Simulation summary

Crystal; Symmetry; System; Theory; EA [eV]
Mg2ZnN2(100) slab; C2/m; film thickness 18.5 Å; DFT-PBEsol; 3.76
Mg2Pb3S3Se2(11-20) slab; R-3m; film thickness 4.0 Å; hybrid DFT (HSE06); 2.65
Pb2Sn4S3Se3; P-3m1; (10-10) surface, 3.6 Å film; DFT-PBEsol; 4.05
CdGaSbSe(11-20) slab; R3m; film thickness 15.1 Å; HISS+SOC; 3.78